With r²SCAN, we obtain for bcc Mo Σ5 (310)[001] symmetrical tilt grain boundary with Si impurity (Mo-site substitution, d = 2.1 Å from the GB plane, GB area per solute 0.78 nm²) (remark: this method missed its lab check) a segregation energy ΔE_seg from a bulk Mo substitutional site (negative if bound) of -0.14 eV. With r²SCAN, we obtain for Ta at the coincidence interface of Mo(001) with TiN(001) (one solute atom per 0.79 nm², matched at 8:9 surface cells, rotated by 45°, TiN strained by -0.7% and -0.7%) (remark: not checked against measurements; an idealized interface, with no sites tried inside the TiN) a minimum segregation energy over all sites, relative to a substitutional site in bulk Mo (negative if bound) of -0.36 eV.